Computed values

monoclinic dibarium trisilicate in P21, No. 4 by r2SCAN shifted to the HSE06 gap → direct-transition absorption onset at α = 1 × 10⁴ cm⁻¹ 6.94 eV, computed optical absorption onset relative to E_g 0.66 eV, direct-transition absorption onset at α = 10 × 10⁴ cm⁻¹ 7.80 eV, optical absorption coefficient for vertical transitions at a wavelength of 589 nm 0.00 per μm, η_max of an ideal 0.5 μm thick solar cell (direct transitions only) 0.0 %
La6AlTe2 in P-62m by r2SCAN+rVV10 → atomic volume 32.2 Å^3/atom
Na3Tm3TeSe8 in R-3m by r2SCAN+rVV10 shifted to the HSE06 gap → ordinary refractive index at 589 nm 3.58, refractive index at 589 nm for light polarized along c 2.83
monoclinic CaLaCoNbO6 in Pc, No. 7 by r2SCAN+U → mean atoms-in-molecules (AIM) charge on Ca 1.61 e, mean atoms-in-molecules (AIM) charge on La 2.16 e, mean atoms-in-molecules (AIM) charge on Co 1.42 e, mean atoms-in-molecules (AIM) charge on Nb 2.81 e, mean atoms-in-molecules (AIM) charge on O -1.33 e